Computed values

Crystal & Functional & Remark & E$_{TS}$ − E$_{IS}$, with the adsorbed reactant as initial state [eV] & Transition-state energy relative to the gas-phase reactant [eV] \\
\hline
*AlH$_2$I → *AlHI + *H on the Al/Sc-terminated Al$_3$Sc(111) facet & RPBE//rev-vdW-DF2 & the top lies below the separated reactants or products & -0.11 & -1.29 \\